Simulation summary

Compound; Symmetry; Case; Theory; Ground-state q_Bader(Se) [e]; Change in Se Bader charge relative to the perfect crystal [e]
zinc-blende ZnSe; F-43m; Sn on Zn's site, charge +2, atom: Se with 3 Zn at 2.55 Å and 1 Sn at 2.56 Å, 2.6 Å from the defect; r2SCAN; -0.72; 0.08